First-principles data

crystal; space group; system; method; remark; formation energy E_f [eV]
PbGe7; P3m1; neutral Ge interstitial, 32-atom cell, Ge-rich; DFT-LDA; doubtful: it includes the strain energy of another functional's geometry; 0.68